Formula  Space group  Case  Theory  Remark  Result
(0001)-cut slab of B4 (wurtzite, P63mc) ZnO with 3 cationic layers and vacuum on both sides  -  2×2 cell, with 1 × (O²⁻ added on the positive face and O²⁻ taken off on the negative face) per 36 Å² cell  r2SCAN+rVV10  not checked against measurements  effective coordination number (ECoN) of cation layer 1 from the positive polar face 3.7; effective coordination number (ECoN) of cation layer 2 from the positive polar face 4.0; effective coordination number (ECoN) of cation layer 3 from the positive polar face 3.2
CNH2(ads) → NH2(ads) + C(ads) on Si-terminated NbSi2(10-12)  -  -  rev-vdW-DF2  not checked against measurements; the surface itself rearranges  Δ_rE for separately adsorbed species -0.69 eV
Si(NHSiH3)2F-NHSiH3 (silicon nitride cluster model) + HF2⁻ in water at the first intermediate of Si-N cleavage  -  3 further explicit waters, etchant at 1 mol/L, associative path; at this point: adduct  ωB97M-V/SMD//B3LYP-D4  -  WBI(Si–N_leaving) 0.72; IAO partial charge of the central Si 1.81 e; net atomic charge of the leaving N from IAO population analysis -1.16 e
cubic Al1 Ru1  Pm-3m  Si_{Al}  DFT-r2SCAN  not checked against measurements  formation energy above that of the most favorable Si site, at the Ru-rich extreme where the formation energy of a native defect falls to zero 0.00 eV; formation energy above that of the most favorable Si site, at the Al-rich extreme where the formation energy of a native defect falls to zero 0.00 eV; E_f − E_f,min for Si sites at mid-range chemical potentials 0.00 eV
the reaction CF3C(O)2CHC(O)CF2O* → CF2C(O)CHC(CF3)(O)O* + O* on Cu(111)  -  -  harmonic transition-state theory on r2SCAN+rVV10//rev-vdW-DF2  the same calculation in rev-vdW-DF2 missed its lab check on barriers  log10 k_f(200 °C) in s⁻¹ -5.1; log10 k_f(300 °C) in s⁻¹ -1.9; log10 k_f(400 °C) in s⁻¹ 0.3; log10 of the reverse reaction rate per site in s⁻¹ at unit coverages and 300 °C 7.3
the reaction TiI4* + AlH3* → AlH3I* + TiI3* on Al-terminated γ-TiAl(110)  -  -  RPBE//rev-vdW-DF2  may include the slab's own magnetism; an adsorbed state has a lower form, perhaps behind a barrier; only an estimate, as no saddle converged; further bonds break past the saddle  activation energy relative to the separately adsorbed reactants 0.01 eV
zinc-blende SiGe  -  B_{i}, chemically ordered alloy, total spin moment of 1 μ_B in the 0 charge state and 0 μ_B in the -1 charge state, with the 0 state in a metastable geometry  DFT-HSE06  one charge is never the lowest (negative U); the carrier changes its orbital on the way; such barriers missed their lab check, and real ones can be far lower  E_b (Marcus), electron capture, q = 0 0.10 eV; Marcus-theory energy barrier to hole capture, initial charge -1 0.03 eV
polar orthorhombic (Pca21) ZrO2 with Gd on 6.25% of the cation sites and compensating vacancies on 1.56% of the O sites  -  clamped to the polar phase's (001) plane at 0% biaxial strain, in its own lowest orientation, one quasi-random Zr30Gd2O63 cell  DFT-PBEsol  not checked against measurements  film energy relative to the polar orthorhombic phase (Pca2_1) film 0.0 meV per formula unit
Yb-doped polar orthorhombic Hf0.5Zr0.5O2 (Pca2₁) with Yb on 6.25% of cation sites and charge-compensating vacancies on 1.56% of O sites  -  zero stress, single Hf15Zr15Yb2O63 SQS, single domain, axis 1 ∥ long axis, axis 3 ∥ P (fluorite reference)  DFT-PBEsol  not checked against measurements  piezoelectric strain constant d33 -2.1 pm/V; piezoelectric strain constant d31 -1.6 pm/V; piezoelectric strain constant d32 -2.5 pm/V; piezoelectric strain constant d15 -2.3 pm/V; piezoelectric strain constant d24 8.6 pm/V; piezoelectric strain coefficient d33,f of a laterally clamped film, along c -3.48 pm/V
diamond-cubic Ge  Fd-3m  (V_{Ge}–H_{i}) defect complex, spin magnetic moments of 1 and 0 μB in charge states 0 and -1, respectively  DD-r2SCAN + one-dimensional multiphonon theory with HSE06 coupling  the spin is unsure; a lower electronic state was found; from an extrapolated curve; near or past the s-wave limit, so it only shows fast capture; such values missed their lab check badly, and real capture can be far faster  hole capture cross-section σ_p at 300 K via direct multiphonon emission, defect charge q = -1 before capture 7.2e-14 cm²
ZrO2(-111) (monoclinic, clean surface)  -  F atom (in C4F4; bonded to C; F-C 1.35 Å; one of 2 alike) of reacted hexafluorobutadiene (split into C4F4 (on O and Zr) and 2 × F (on Zr)), adsorbate coverage of 0.75 per nm²  r2SCAN ΔSCF on r2SCAN+rVV10 geometries  its lab check passed, but had no case like this; other products may be lower  F 1s core-level binding energy (CLBE, from the surface's pre-adsorption vacuum level, aligned to one measured peak) 692.08 eV
Ru(0001), with a full layer of H in fcc hollows  -  C atom (in C7H20NSi, which has no bond to the surface; bonded to 3 H and Si; C-Si 1.85 Å; one of 2 alike) of reacted SiMe3(NEt2) (turned into C7H20NSi (with H from the slab, with no bond to the surface)), coverage 0.99 per nm²  PBEsol ΔSCF on r2SCAN+rVV10 geometries  not checked against measurements; other products may be lower; the hole is probably overscreened in this small cell; a charge-transfer final state, so the main line may lie higher  core-level C 1s binding-energy shift (relative to C bonded to 3 H and Si in gaseous SiMe3(NEt2), after adding the adsorbate-free surface's work function) 0.82 eV
Gd-doped polar orthorhombic Hf0.5Zr0.5O2 (Pca2₁) with Gd on 6.25% of cation sites and charge-compensating vacancies on 1.56% of O sites  -  -1% biaxially strained (001) film, disorder represented by a single Hf15Zr15Gd2O63 SQS, concerted polarization flip, polar and spacer layers exchanging roles  DFT-r2SCAN  the same calculation in r2SCAN+rVV10 missed its lab check; real films switch at far lower fields  intrinsic coercive field from the maximum slope of the switching path, forward 10.9 MV/cm; ideal coercive field from the steepest point of the switching energy profile, backward 7.2 MV/cm
a-InGaZnO4 cooled at a rate of 270 × 10¹² K/s  -  O atom (bonded to 2 In and 2 Zn; 3.37 Å from the defect) at an O vacancy holding one H (charge +1; as H on metal; the missing O was bonded to 2 In and 1 Zn; nearest metals Zn at 1.9 Å, In at 2.1 Å, In at 2.3 Å, Ga at 3.2 Å and Ga at 3.3 Å)  DFT-r2SCAN  not checked against measurements; a learned potential made the glass; without the cell's charged background, about 0.2 eV higher per unit of positive charge; with the core hole its sign may differ  initial-state contribution to the O 1s binding energy shift from the average over O atoms in the defect-free film -0.11 eV; initial-state contribution to the O 1s binding energy shift, referenced to the same atom with no defect present 0.14 eV
cubic Al1 Ni1  Pm-3m  [001] step on the (110) surface, (210) vicinal model, 6.1 Å terrace width, non-reconstructed one-layer step, energetically preferred edge termination in PBEsol halfway between the chemical potential limits, 8-coordinate Al as its lowest-coordinated atom, aluminum surplus of 0.5 atoms per edge repeat referenced to crystal and terraces  LDA on rescaled PBEsol geometries  such dipoles came out smaller than the few measured ones  dipole moment per step-edge period μ_step (positive for a work function decrease) 0.228 D
gas-phase reaction SiF3CH3 → SiF2CH2 + HF  -  -  ωB97M(2)//PBE0-D3(BJ)  not checked against measurements  molar enthalpy of reaction at 298 K 430.9 kJ mol⁻¹
the aqueous cleavage of the Si-Ge bond of SiH2(GeH3)-GeH3 (a cluster model of SiGe) by water (helped by ethylenediamine)  -  3 further explicit waters, etchant at 1 mol/L, associative path  r2SCAN-D4/SMD//B3LYP-D4  this method missed its lab check; the change with temperature is unreliable; ωB97M-V's barriers for Ge and SiGe are far above those from measured etch rates  per-bond log10 TST rate (rate in s⁻¹) for 1 M etchant at T = 80 °C 1.6
HfO2 with the monoclinic P21/c structure, Be acceptors on 3.12% of the cation sublattice, O-site vacancies (1.56%) providing charge compensation  -  epitaxial constraint: polar phase (001), biaxial strain 0%, orientation of lowest energy for this phase, 1 SQS, Hf31BeO63  r2SCAN+rVV10  -  monoclinic angle β 98.7 degrees; cell volume normalized per cation site 34.11 Å^3; average in-plane stress (positive = tensile, negative = compressive) 0.5 GPa
amorphous In-Zn oxide (In:Zn = 1:3)  -  Zn atom (with a share of the trapped electrons; neighbours O at 1.96, 2.02 and 2.13 Å; nearest metal Zn at 2.54 Å; 1.44 Å from the defect) at an O vacancy (charge 0; the missing O was bonded to 1 In and 3 Zn; nearest metals Zn at 1.4 Å, Zn at 1.8 Å, In at 2.0 Å, Zn at 2.5 Å and Zn at 3.1 Å)  LAK on r2SCAN geometries  such values missed their lab check; a learned potential made the glass; the structure isn't a minimum in HSE06  C_Q(⁶⁷Zn) 14.8 MHz; quadrupole asymmetry parameter η 0.87
atomic H adsorbed on Ir(111) precovered with 5.8 NH per nm²  -  1.03 nm² cell  rev-vdW-DF2  this method missed its lab check on clean surfaces  H2(g)-referenced formation energy -0.50 eV; weakening of adsorption relative to the clean surface (positive if weaker) 0.00 eV
reaction cyclo[C(CCH)CHCHCHCHCH]* → cyclo[C(CCH)CCHCHCHCH]* + H* on Mo(110) precovered with 10.7 O per nm²  -  slab cell with a surface area of 1.12 nm²  harmonic transition-state theory on optB88-vdW//rev-vdW-DF2  the same calculation in rev-vdW-DF2 missed its lab check on clean surfaces' barriers; the layer rearranges into a higher form than its reference, and a lower one may exist; the layer rearranges into a lower form than its reference; the layer has a lower arrangement that the search missed  log10 of the reverse reaction rate per site in s⁻¹ at unit coverages and 300 °C 3.9
methylated a-SiO2 slab modeling SiOCH, bearing 2.8 Si-CH3 groups and 1.4 OH groups per nm²  -  (tert-butylimido)tris(dimethylamido)tantalum adsorbed, in-plane cell area 1.45 nm²  transition-state theory on HSE06-D3(BJ)//r2SCAN+rVV10  not checked against measurements; one patch of a glass that a learned potential made; the slab may have a lower form  activation energy of non-dissociative desorption at 250 °C (Arrhenius) 1.00 eV; log10 k_des (k_des in s⁻¹) for desorption of the intact molecule at 150 °C 10.1; log10 k_des (k_des in s⁻¹) for desorption of the intact molecule at 250 °C 12.4
unsupported (111) nanosheet comprising 5 cationic layers of m-HfO2 (P21/c)  -  pristine surfaces, ε_biaxial = +1.5%  PBEsol on r2SCAN+rVV10 geometries  not checked against measurements  surface energy (mean of both faces, relative to the equally strained crystal) 1.46 J/m2; energy relative to the unstrained bulk monoclinic (P21/c) phase 468.5 meV per cation; energy of the bulk counterpart under the same strain above the strain-free bulk P21/c phase 13.2 meV per cation; absolute vacuum-level difference between the two surfaces 0.00 eV
β-Si3N4(0001) with 6.0 NH2 and 6.0 NH per nm²  -  reaction N-SiH3* + NH3 → N-SiH2(NH2)* + H2 (co-reactant's ligand exchange; following N-H* + SiH3(NiPr2) → N-SiH3* + HNiPr2; the grafted Si is bonded to one NH of the surface), 1.50 nm² cell  HSE06-D3(BJ)//r2SCAN+rVV10  r2SCAN+rVV10 missed its lab check on barriers  transition-state energy relative to the adsorbed state 1.38 eV; apparent barrier referenced to separated reactants 1.12 eV; E_a,rev (from adsorbed products) 1.62 eV